Simulation summary

Within r²SCAN+rVV10, K2CoSe2 [Ibam] (calculated at 300 K) is found to have a median speed (heat carriers along the best direction) of 1.4 km/s and a median lifetime (heat carriers along the best direction) of 6.6 ps.
InAlS3 [Cmc21] (calculated at 300 K) was studied in r²SCAN+rVV10, where its median speed (heat carriers along the worst direction) equals 1.7 km/s and its median lifetime (heat carriers along the worst direction) equals 61 ps.
ZnMnGeO4 [Pnma] (calculated at 300 K) was studied in r²SCAN+U, where its median speed (heat carriers along the best direction) equals 2.4 km/s and its median lifetime (heat carriers along the best direction) equals 7.5 ps.
αII-VO(PO4) (calculated at 300 K) was studied in r²SCAN+rVV10, where its median speed (heat carriers along the worst direction) equals 2.0 km/s and its median lifetime (heat carriers along the worst direction) equals 9.4 ps.